Computed values

rhombohedral ordered AlP<sub>0.75</sub>Sb<sub>0.25</sub> (R3m), ε_[0001] = +2.4%, uniaxial / r2SCAN / total energy per atom referenced to zero strain: 5.819 meV per atom / axial stress under uniaxial loading (tensile positive): 3.442 GPa
trigonal ZrHf<sub>2</sub>S<sub>2</sub>Se<sub>4</sub> (P-3m1) / AK13 / mean high-frequency relative permittivity: 8.089 / zero-frequency electronic refractive index (directional average): 2.844
Bi2Sb4As3Se3 (P-1) / HSE12 / computed VBM–CBM gap: 0.0 eV
tetragonal MgBeGe<sub>2</sub>P<sub>4</sub> (I-4) / revTPSS (remark: doubtful: it includes the strain energy of another functional's geometry) / E<sub>f</sub>: -0.3 eV/atom
orthorhombic Ru<sub>2</sub>PtNi (Pmm2) / PBEsol / electronic density of states near the Fermi level (within about 0.2 eV): 1.032 states/eV per atom / average electron speed at the Fermi level: 3.649 10⁵ m/s / polycrystalline shear modulus in the Voigt-Reuss-Hill approximation: 162.5 GPa / Hill-averaged Young's modulus: 413.0 GPa / intraband plasma frequency ω<sub>p</sub> (isotropic average): 6.083 eV / direction-averaged resistivity scaling figure of merit (ρ<sub>0λ</sub>): 6.221 10⁻¹⁶ Ω m²
monoclinic ordered HgTeSe<sub>0.5</sub>S<sub>1.5</sub> (Cm) / r2SCAN+D4 / computed VBM–CBM gap: 0.7 eV
orthorhombic Pd<sub>4</sub>Au (Immm), biaxial ε<sub>∥</sub> = +1.5%, (010) plane / PBEsol / computed VBM–CBM gap: 0.0 eV
TaNbAs2O10 (Amm2) / r2SCAN+D3(BJ) / E<sub>f</sub>: -2.0 eV/atom
rhombohedral CaSc<sub>2</sub>SnO<sub>6</sub> (R3) / r2SCAN / harmonic average of the effective mass of holes over crystal directions: 2.682 mₑ
B19 TiPd, biaxial ε<sub>∥</sub> = +1.2%, (100) plane / HSE12 / electronic density of states near the Fermi level (within about 0.2 eV): 0.668 states/eV per atom / average electron speed at the Fermi level: 4.153 10⁵ m/s / total energy per atom referenced to zero strain: 3.308 meV per atom / half-trace of the in-plane stress tensor (compression negative): 2.752 GPa
rhombohedral ordered Ge<sub>0.5</sub>Sn<sub>0.5</sub>S<sub>0.5</sub>Se<sub>0.5</sub> (R-3m) / PBEsol / C<sub>44</sub>: 60.56 GPa / ν<sub>VRH</sub>: 0.242 / longitudinal wave speed c<sub>L</sub> in a polycrystal: 4.556 km s⁻¹ / transverse elastic wave velocity in the polycrystal: 2.658 km s⁻¹ / elastic Debye temperature θ<sub>D</sub>: 310.8 K
tetragonal Cs<sub>2</sub>NaTaSe<sub>4</sub> (I-42m) / optB88-vdW / conduction-band effective mass: 0.77 mₑ
monoclinic NaHTe (P2<sub>1</sub>/m) / PBEsol / volume: 23 A^3/atom
trigonal Cd<sub>3</sub>HgZn<sub>2</sub>Te<sub>6</sub> (P3m1) / r2SCAN / harmonic average of the effective mass of holes over crystal directions: 0.203 mₑ
CdO (R3m), -2% uniaxial strain along [0001] / r2SCAN / minimum optical phonon frequency ω<sub>min</sub> at the Γ point (imaginary modes negative): 46.91 cm⁻¹
rhombohedral ordered In<sub>0.2</sub>Al<sub>0.8</sub>P<sub>0.8</sub>Sb<sub>0.2</sub> (R3m), ε_[11-20] = -1.5%, uniaxial / LDA / total energy per atom referenced to zero strain: 1.781 meV per atom / axial stress under uniaxial loading (tensile positive): -1.703 GPa
monoclinic Cu<sub>2</sub>Al (P2<sub>1</sub>/m) / r2SCAN / minimum optical phonon frequency ω<sub>min</sub> at the Γ point (imaginary modes negative): 69.68 cm⁻¹
Cd3SSeTe (P3m1) / PBEsol / electronic density of states near the Fermi level (within about 0.2 eV): 0.202 states/eV per atom / polycrystalline shear modulus in the Voigt-Reuss-Hill approximation: 27.62 GPa / Hill-averaged Young's modulus: 73.07 GPa / ν<sub>VRH</sub>: 0.323 / longitudinal wave speed c<sub>L</sub> in a polycrystal: 3.894 km s⁻¹ / transverse elastic wave velocity in the polycrystal: 1.992 km s⁻¹
hexagonal LaZrCu<sub>2</sub>Ga<sub>2</sub> (P-6m2) / PBEsol / ρλ along the c-axis: 15.20 10⁻¹⁶ Ω m² / ν<sub>VRH</sub>: 0.289 / longitudinal wave speed c<sub>L</sub> in a polycrystal: 4.678 km s⁻¹ / transverse elastic wave velocity in the polycrystal: 2.548 km s⁻¹ / elastic Debye temperature θ<sub>D</sub>: 318.4 K
tetragonal BeCdSi<sub>2</sub>As<sub>4</sub> (I-4) / r2SCAN / harmonic average of the effective mass of holes over crystal directions: 0.224 mₑ / polycrystalline shear modulus in the Voigt-Reuss-Hill approximation: 46.17 GPa / Hill-averaged Young's modulus: 115.0 GPa / C<sub>11</sub>: 119.1 GPa / C<sub>12</sub>: 51.28 GPa
tetragonal Ca<sub>2</sub>H<sub>2</sub>BrI (P4mm) / HSEsol (remark: doubtful) / harmonic average of the effective mass of holes over crystal directions: 0.763 mₑ
orthorhombic ordered Zn<sub>0.5</sub>Cd<sub>0.5</sub>Ti<sub>2</sub>O<sub>5</sub> (Amm2) / HSE06 / E<sub>f</sub>: -2.7 eV/atom
monoclinic HfTeSe (C2/m), biaxial ε<sub>∥</sub> = -1.5%, (100) plane / r2SCAN+D3(BJ) / d<sub>max</sub> from Te to its first coordination shell: 2.879 angstrom / out-of-plane strain normal to (100): 0.697 %
tetragonal BeMgSnSiP<sub>4</sub> (I-4) / MGGAC / computed VBM–CBM gap: 1.9 eV